Calculated properties

ωB97M-V//ωB97X-D3(BJ) gives the gas-phase dissociative ionization e⁻ + ZrCp(OH)3 → Zr(OH)3⁺ + Cp + 2 e⁻ (remark: not checked against measurements) a thermochemical threshold energy at 0 K of 10.27 eV.
PBEsol gives ZrO₂ (polar orthorhombic Pca2₁) doped with Nd on 6.25% of the cation sublattice and charge-balanced by vacancies on 1.56% of O sites (unstressed, one Zr₃₀Nd₂O₆₃ special quasi-random structure, single-domain, long axis labelled 1, positive 3 along the polarization relative to the fluorite parent phase) (remark: not checked against measurements) a piezoelectric constant d33 of -3.0 pm/V, a piezoelectric constant d31 of -1.7 pm/V, a piezoelectric constant d32 of -3.4 pm/V, a piezoelectric constant d15 of -3.3 pm/V, a piezoelectric constant d24 of 9.8 pm/V and a piezoelectric constant d33,f of a clamped film (along c) of -4.73 pm/V.
r2SCAN+rVV10 gives an O atom (bonded to H and C; accepting an H bond from O, donating an H bond to O) of intact adsorbed acetylacetone (enol) on amorphous Al₂O₃ surface with OH at an areal density of 7.2 nm⁻² (0.90 nm⁻² coverage) (remark: one small patch, and a learned potential made the glass; the surface is metastable, as it has a lower form) a bond length O-H of 1.01 Å, a bond length O-C of 1.31 Å, a hydrogen-bond length from H to its acceptor (accepted from O) of 1.97 Å, a hydrogen-bond length from H to its acceptor (donated to O) of 1.58 Å and a height above the adsorbate-free surface's top heavy atom of 0.2 Å.
r2SCAN on r2SCAN+rVV10 geometries gives one CH4 molecule in hydrogenated amorphous silicon carbide (SiC:H) with 42% H (modelled as Si40C44H60) (at one cell's bottleneck, in a ring of 10 Si and 10 C atoms, centred 1.29 Å from the nearest atom of the undisturbed glass, closest contact H to H 1.69 Å) (remark: not checked against measurements; the glass is a bond-switching model) a barrier to permeation (highest point of the easiest path through the glass, relative to the free gas) of 2.97 eV and a barrier to diffusion (highest point of the easiest path through the glass, relative to the lowest site) of 2.52 eV.
LAK on r2SCAN geometries gives an O atom (bonded to 1 In, 1 Ga and 1 Zn; 3.49 Å from the defect) at interstitial H (charge -1; as a hydroxyl; nearest metals Ga at 2.5 Å, Ga at 2.6 Å, Zn at 2.6 Å, In at 2.8 Å and Ga at 2.8 Å) in amorphous indium gallium zinc oxide with an atomic ratio of In:Ga:Zn = 1:2:1 (remark: such values missed their lab check; a learned potential made the glass; it may ionize in a larger cell; metals trap two of the electrons, and in HSE06 such forms are almost never as stable as charge +1) a quadrupole coupling C_Q of ¹⁷O of 5.00 MHz.
r2SCAN with HSE06 band edges predicts that interstitial W in C in Fd-3m (remark: a lower state may be missing; not converged with the cell's size) has a zero phonon line (electron capture at charge +1) of 4.25 eV, a relaxation energy (electron capture at charge +1) of 0.43 eV, a mean phonon energy (electron capture at charge +1) of 99 meV, a lower bound on the Huang Rhys factor (electron capture at charge +1) of 4.4, a classical barrier to nonradiative capture (electron capture at charge +1) of 8.42 eV and an emission width at 300 K (electron capture at charge +1) of 0.50 eV.
r2SCAN+rVV10 on rescaled r2SCAN geometries gives a Sᵢ center in CoAl in Pm3̄m, no. 221 (ground-state configuration, S adjacent to 4 Co and 2 Al, for H₂S reacting to give dissolved S and free H₂) (remark: not checked against measurements; run without spin, though r2SCAN would give the crystal moments; the small cell strains the interstitial, raising its energy) a solution energy (without zero-point energy) of 6.09 eV and a solution energy (with zero-point energy from r2SCAN) of 6.04 eV.
RPBE//rev-vdW-DF2 gives the dissociation of adsorbed CH₃CHCHC into adsorbed CH₂CHCHC and H on Ir(211) an activation barrier from the adsorbed reactant of 0.70 eV.
scalar-relativistic MP2 predicts that the Mn–Sr pair (neutral atoms, isolated) (lowest-energy spin-unrestricted solution found) (remark: less sure, as one determinant describes the pair poorly; unlike r2SCAN's) has a net number of unpaired spins (2.2 Å apart) of 5, a net number of unpaired spins (2.4 Å apart) of 7 and a net number of unpaired spins (2.6 Å apart) of 7.
HSE06 (partly with r2SCAN force constants) + T-matrix and Boltzmann transport predicts that a Ca_Si center in zinc-blende Ge₀.₅Si₀.₅ (ordered approximant, charge state 0, Ca in its relaxed off-site position) (remark: the same calculation in r2SCAN missed its lab check; rough, as its electronic state depends on the k-points; the real, disordered material conducts heat much less well; rough, as it relaxed to another structure than r2SCAN's; that move may be an artifact of one k-point; rough, as its distortion may be an artifact of one k-point) has a lattice thermal conductivity at 300 K (1e17 defects/cm³) of 129 W/(m K), a lattice thermal conductivity at 300 K (1e18 defects/cm³) of 111 W/(m K), a lattice thermal conductivity at 300 K (1e19 defects/cm³) of 67.7 W/(m K) and a lattice thermal conductivity at 300 K (1e20 defects/cm³) of 24.8 W/(m K).
transition-state theory with Eckart tunneling on PBE0-D3(BJ)//ωB97X-D3(BJ) predicts that the gas-phase insertion WOF4 + SiCl2 → WO(SiCl2F)F3 (remark: the same calculation in ωB97M-V missed its lab check on rates; overstated, as the saddle lies below the reactants; may be far slower at low pressure) has a log10 of the rate constant in cm³ molecule⁻¹ s⁻¹ (100 °C, high-pressure limit) of -12.4, a log10 of the rate constant in cm³ molecule⁻¹ s⁻¹ (200 °C, high-pressure limit) of -12.9, a log10 of the rate constant in cm³ molecule⁻¹ s⁻¹ (300 °C, high-pressure limit) of -13.2 and a log10 of the rate constant in cm³ molecule⁻¹ s⁻¹ (400 °C, high-pressure limit) of -13.4.
LAK ΔSCF on r2SCAN geometries predicts that the nearest metal to an H on metal at an O vacancy holding one H (charge +1) in low-density amorphous InGaZnO₄ (5.24 g/cm³) (remark: not checked against measurements; a learned potential made the glass; some sites include a lasting rearrangement of the glass) has a scatter (1σ) of the core-level In 3d binding-energy shift (over 4 sites where that is In) of 0.23 eV.